Calculated properties

At the vdW-DF2 level, Sn3Pb3Si4Ge2 (Cm) (remark: doubtful: it includes the strain energy of another functional's geometry) shows an energy of mixing from Sn3Si2Ge and Pb3Si2Ge in the Imm2 structure of 12.39 meV/atom.